Computed values

RPBE on rescaled r2SCAN geometries gives nitrogen trapped by the vanadium vacancy in Si2 V1 (space group P6222, No. 180) (N coordinated by 4 Si) (remark: not checked against measurements) a ZPE-uncorrected E_bind(N_i–vacancy) with attraction taken as positive of 0.72 eV and a trapping energy of interstitial nitrogen at the vacancy (positive if trapping is favourable, including r2SCAN zero-point energy) of 0.76 eV.
PBEsol on rescaled r2SCAN geometries gives nitrogen trapped by the titanium vacancy in C1 Ti1 (space group Fm-3m, No. 225) (5-fold Ti-coordinated N, matrix C moved away from the lattice positions) (remark: not checked against measurements; the lowest interstitial has a host atom off its site, which may take a high barrier to reach; in the undisturbed crystal it would dissolve less, bind to vacancies much more strongly and perhaps move faster; the lone vacancy reconstructs, with host C displaced off the lattice sites) a ZPE-uncorrected E_bind(N_i–vacancy) with attraction taken as positive of 2.86 eV and a trapping energy of interstitial nitrogen at the vacancy (positive if trapping is favourable, including r2SCAN zero-point energy) of 2.86 eV.